rev-vdW-DF2//r2SCAN+rVV10 predicts that tricarbonyl(trimethylenemethane)ruthenium adsorbed on a full inhibitor layer of octylphosphonic acid (bound by OctPO3H2 + OH* → PC8H18O3* + H2O; 4.1 per nm²) on amorphous SiO2 with 4.1 OH per nm² (1.45 nm² cell) (remark: not checked against measurements; one patch of a glass that a learned potential made; the slab has a lower form) has an adsorption energy for molecular (undissociated) adsorption, negative if favorable of -0.50 eV.
transition-state theory on optB88-vdW//r2SCAN+rVV10 predicts that the reaction [C4H9S]* + TiI4 → I* + [C4H9S]TiI3 at a full inhibitor layer of butanethiol (bound by BuSH → C4H9S* + ½ H2; 6.1 per nm²), less one molecule per cell, on pristine Cu(111) (1.48 nm² periodic slab, gas held at 10 Pa) (remark: not checked against measurements; from a constrained structure, not a true saddle; the separated products may be too high; the top may be a constrained point on the way into the layer; with estimated vibrations) has a log10(r_net / s⁻¹) per site at 250 °C, competing reactions neglected of -10.8, a log10(r_net / s⁻¹) per site at 400 °C, competing reactions neglected of -8.6 and a log10(r_net / s⁻¹) per site at 550 °C, competing reactions neglected of -7.1.
optB88-vdW//r2SCAN+rVV10 gives MoO2Cl2 adsorbed on a full inhibitor layer of butanethiol (bound by BuSH + OH* → C4H9S* + H2O; 5.8 per nm²), less one molecule per cell, on (0001)-oriented hexagonal La₂O₃ with a hydroxyl-terminated surface carrying 10.0 OH sites per nm² (1.20 nm² surface unit cell) (remark: not checked against measurements; the slab has a lower form; the surface has many forms, and lower ones may exist) an adsorption energy for molecular (undissociated) adsorption, negative if favorable of -0.71 eV.
transition-state theory on r2SCAN+rVV10 gives the reaction Hf(MeCp)2Me2 → C14H19Hf* + H* (by C-H scission; Hf(MeCp)2Me2 = dimethylbis(methylcyclopentadienyl)hafnium) at a full inhibitor layer of (dimethylamino)trimethylsilane (bound by SiMe3(NMe2) → SiC5H14N* + ½ H2; 2.0 per nm²), less one molecule per cell, on pristine W(110) (1.48 nm² periodic slab, gas held at 10 Pa) (remark: not checked against measurements; other bonds change too; with estimated vibrations) a lg(k_rev/s⁻¹), T = 250 °C of 6.0 and a log10 of the fraction of impinging molecules that react at 250 °C of 0.0.
transition-state theory on optB88-vdW//r2SCAN+rVV10 predicts that the reaction Si3H8 → SiH(SiH3)2* + H* on a-HfO₂ with a surface OH coverage of 6.7 per nm² (1.19 nm² periodic slab, gas held at 10 Pa) (remark: r2SCAN+rVV10 missed its lab check on sticking probabilities; one patch of a glass that a learned potential made; the product can fall back, so it assumes a further step that takes 1 s; with estimated vibrations) has a log10(r_net / s⁻¹) per site at 150 °C, competing reactions neglected of -17.6, a log10(r_net / s⁻¹) per site at 250 °C, competing reactions neglected of -17.1, a log10(r_net / s⁻¹) per site at 350 °C, competing reactions neglected of -16.7 and a log10(r_net / s⁻¹) per site at 450 °C, competing reactions neglected of -16.5.
transition-state theory on rev-vdW-DF2//r2SCAN+rVV10 gives the reaction MoO2Cl2 → MoO2Cl* + Cl* at a full inhibitor layer of phenylphosphonic acid (bound by PhPO3H2 → PC6H6O3* + ½ H2; 2.0 per nm²), less one molecule per cell, on pristine Mo(110) (1.54 nm² periodic slab, gas held at 10 Pa) (remark: not checked against measurements; an upper limit; with estimated vibrations) a log10(r_net / s⁻¹) per site at 250 °C, competing reactions neglected of 4.2, a log10(r_net / s⁻¹) per site at 400 °C, competing reactions neglected of 4.2 and a log10(r_net / s⁻¹) per site at 550 °C, competing reactions neglected of 4.1.
transition-state theory on rev-vdW-DF2//r2SCAN+rVV10 predicts that H2 adsorbed on wurtzite CoO(0001) with 5.7 bridging OH per nm² (a model of cobalt's native oxide), carrying the product of MoO2Cl2 → MoO2Cl* + Cl* (1.40 nm² cell, gas at 10 Pa) (remark: not checked against measurements; this method nearly closes the oxide's gap) has a lg θeq for molecular adsorption at 250 °C, with no reactions considered of -7.9.
transition-state theory on r2SCAN+rVV10 predicts that bis(ethylcyclopentadienyl)ruthenium adsorbed on a full inhibitor layer of bis(dimethylamino)dimethylsilane (bound by SiMe2(NMe2)2 + H* → SiC4H12N* + C2H7N; 2.0 per nm²), less one molecule per cell, on amorphous MoO3 with 4.1 OH per nm² (a model of molybdenum's native oxide) (1.46 nm² cell) (remark: not checked against measurements; one patch of a glass that a learned potential made; the adsorbed precursor is ionized, so this holds only at about one per cell; with estimated vibrations) has an activation energy for molecular desorption from the Arrhenius equation at 250 °C of 0.91 eV, a log10 of the prefactor of molecular desorption in s⁻¹ at 250 °C of 18.2, a log10 of the first-order rate constant for molecular desorption in s⁻¹ at 150 °C of 7.4, a log10 of the first-order rate constant for molecular desorption in s⁻¹ at 250 °C of 9.5 and a log10 of the first-order rate constant for molecular desorption in s⁻¹ at 350 °C of 10.9.
r2SCAN+rVV10 predicts that the reaction MoO2Cl2 → MoO2Cl* + Cl* at a full inhibitor layer of 1,3-diisopropylimidazol-2-ylidene (bound by IiPr → C9H15N2* + ½ H2; 1.7 per nm²), less one molecule per cell, on bare TiN(100) surface (1.78 nm² surface unit cell) (remark: not checked against measurements; its electronic state is in doubt) has a ΔE‡ relative to the separated reactants of -4.25 eV, an activation barrier relative to the adsorbed state of 0.89 eV, an ETS(inhibited) − ETS(uninhibited), each at its best site of -0.30 eV and an E(adsorbed products) − E(separated reactants) of -4.56 eV.
r2SCAN+rVV10 gives the reaction Mo(C6H6)* + H2 → Mo(H2)* + C6H6 (with the co-reactant's H-H bond parted) on amorphous TiO₂ (4.1 OH/nm²) after the reaction Mo(C₆H₆)₂ → Mo(C₆H₆)* + C₆H₆ (1.46 nm² surface unit cell) (remark: one patch of a glass that a learned potential made; the precursor's own reaction is doubtful) a d(Mo–H) of the new bond in the product of 1.70 Å.
r2SCAN+rVV10 predicts that the reaction F* + Hf(NEtMe)4 → NEtMe* + HfF(NEtMe)3 (Hf(NEtMe)4 = tetrakis(ethylmethylamido)hafnium) on Al₂O₃ (amorphous, 7.2 surface F per nm²) (2.22 nm² surface unit cell) (remark: not checked against measurements; one patch of a glass that a learned potential made; the slab has a lower form) has an E(adsorbed products) − E(separated reactants) of -1.43 eV, a ΔE_rxn (separated reactants → separated products) of -0.27 eV and a byproduct desorption energy, E_des of 1.16 eV.
r2SCAN+rVV10 gives the reaction MoOCl(μ-O)* + H2 → MoHCl(OH)(μ-O)* on Si(100)-(2×1), with one H on each dimer atom, carrying the product of Si-H* + MoO2Cl2 → Si-MoO2Cl* + HCl (with one of its O inserted into a bond of the surface) (1.18 nm² surface unit cell) (remark: the path runs on past a lower product; the path was followed in a higher electronic state; the precursor's own reaction is doubtful) a d(H–O) of the new bond in the product of 0.97 Å and a d(Mo–H) of the new bond in the product of 1.71 Å.
r2SCAN+rVV10 gives bis(ethylcyclopentadienyl)ruthenium adsorbed on a full inhibitor layer of pinacolborane (bound by HBpin → BC6H12O2* + ½ H2; 2.5 per nm²) on pristine Ru(0001) (1.57 nm² surface unit cell) (remark: not checked against measurements) an adsorption energy for molecular (undissociated) adsorption, negative if favorable of -0.65 eV.
r2SCAN+rVV10 predicts that the reaction MoO2Cl2 → MoO2Cl* + Cl* at a full inhibitor layer of butylphosphonic acid (bound by BuPO3H2 → PC4H10O3* + ½ H2; 4.8 per nm²), less one molecule per cell, on pristine Pt(111) (1.67 nm² surface unit cell) (remark: not checked against measurements; an unconfirmed saddle; the reference layer relaxed to a lower form) has a ΔE‡ relative to the separated reactants of -1.06 eV, an activation barrier relative to the adsorbed state of 0.73 eV and an ETS(inhibited) − ETS(uninhibited), each at its best site of 0.54 eV.
optB88-vdW//r2SCAN+rVV10 gives the reaction C4H10O3P* + H2O → BuPO3H2 + OH* at a full inhibitor layer of butylphosphonic acid (bound by BuPO3H2 → PC4H10O3* + ½ H2; 5.4 per nm²) on pristine Co(0001) (1.47 nm² surface unit cell) (remark: r2SCAN+rVV10 missed its lab check on layers' densities and losses; a structure isn't fully relaxed) an E(adsorbed products) − E(separated reactants) of 0.46 eV, a ΔE_rxn (separated reactants → separated products) of 1.68 eV and a byproduct desorption energy, E_des of 1.23 eV.
optB88-vdW//r2SCAN+rVV10 gives the reaction O-H* + MoO2Cl2 → O-MoOCl2(OH)* on hydroxylated rutile SnO₂(110) (4.7 terminal and 4.7 bridging OH per nm²) (1.29 nm² surface unit cell) (remark: r2SCAN+rVV10 missed its lab check on barriers; a lower path may exist; other bonds change too; sensitive to the slab's thickness) an activation barrier relative to the adsorbed state of 0.47 eV and a ΔE‡ relative to the separated reactants of -0.40 eV.